DFT results

crystal	space group	functional	density of states N(E) averaged over approximately E_F ± 0.2 eV [states/eV per atom]	mean carrier speed at the Fermi energy [10⁵ m/s]	Hill-averaged shear modulus G_H [GPa]	aggregate Young's modulus Y (VRH) [GPa]	C11 [GPa]	C12 [GPa]
Mo2SiP	P4mm	DFT (PBEsol)	0.362	5.135	154.5	379.0	394.9	149.9